| crystal | symmetry | case | theory | remark | result |
|---|---|---|---|---|---|
| Hf2Zr2N3 | #160 | neutral Zr_{Hf} defect (site 1 of 2), supercell size: 28 atoms | DFT-r2SCAN | doubtful | DOS within ~0.4 eV of EF 0.408 states/eV per atom |
| Ga3AsSb2 | #156 | - | optB88-vdW | doubtful | DOS within ~0.4 eV of EF 0.055 states/eV per atom |
| TaMoS4 | P-6m2 | - | PBE+D3(BJ) | doubtful | DOS within ~0.4 eV of EF 0.326 states/eV per atom |
| TiNbB4 | #191 | neutral C_{i} defect, supercell size: 24 atoms | DFT-PBEsol | - | DOS within ~0.4 eV of EF 0.246 states/eV per atom |
| NbWS4 | #187 | Cl_{S} defect (next to 3 W), biaxial ε∥ = +3% on (0001), 6.25% Cl | PBE+D3(BJ) | - | DOS within ~0.4 eV of EF 0.424 states/eV per atom |
| Sn2S3Te | P3m1 | - | DFT (LDA) | doubtful | DOS within ~0.4 eV of EF 0.248 states/eV per atom |
| MoNiCuAl | #47 | Ga_{Al} defect, 25% Ga doping | revPBE | - | DOS within ~0.4 eV of EF 0.962 states/eV per atom |
| MnSb (manganese antimonide) | #194 | (11-20) surface plane, d_slab = 8.0 Å | DFT-PBE | - | DOS within ~0.4 eV of EF 0.582 states/eV per atom; electron spin polarization in an energy window around EF -7.16 %; maximum spin magnetic moment on a single atom 3.929 μB |
| Si2CGe | #115 | Ga_{Si} defect, 25% Ga doping | GFN1-xTB (tight binding) | - | DOS within ~0.4 eV of EF 0.158 states/eV per atom |
| V3B2 | #127 | Ta_{V} defect (6-fold site), on 1 of 18 sublattice sites | DFT-PBEsol | - | DOS within ~0.4 eV of EF 0.398 states/eV per atom |
| bcc rubidium | - | neutral O_{i} defect, supercell size: 32 atoms | WC | - | DOS within ~0.4 eV of EF 0.586 states/eV per atom |
| LiIrGa2 | Fm-3m | - | DFT-r2SCAN | - | DOS within ~0.4 eV of EF 0.369 states/eV per atom |